Mn3O4F2 [P42/mnm] / r2SCAN+U / largest site-resolved magnetic moment 3.48 μ_B / μ_0M_s 1.36 T / Fermi-level spin polarization magnitude 100 % / FM stabilisation energy against the most favourable competing order 50.4 meV per magnetic atom
Mo2SnBa2N4 [Immm] / r2SCAN / largest site-resolved magnetic moment 0.17 μ_B / μ_0M_s 0.00 T / Fermi-level spin polarization magnitude 0.00 % / FM stabilisation energy against the most favourable competing order -14 meV per magnetic atom
Fe2Ta3Si [Fd-3m] / r2SCAN / largest site-resolved magnetic moment 1.99 μ_B / μ_0M_s 0.00 T / Fermi-level spin polarization magnitude 0.00 % / FM stabilisation energy against the most favourable competing order -72 meV per magnetic atom
FePt [Imma] / r2SCAN / largest site-resolved magnetic moment 3.31 μ_B / μ_0M_s 1.48 T / Fermi-level spin polarization magnitude 50 % / FM stabilisation energy against the most favourable competing order 44 meV per magnetic atom [experiment: FePt (CuAuI type, P4/mmm): ordered moment = 2.8 μB (for Fe, 300 K, ordered, moment parallel to c, neutron diffraction); FePt (L1_0, P4/mmm): saturation magnetisation = 1.433 T (approximate)]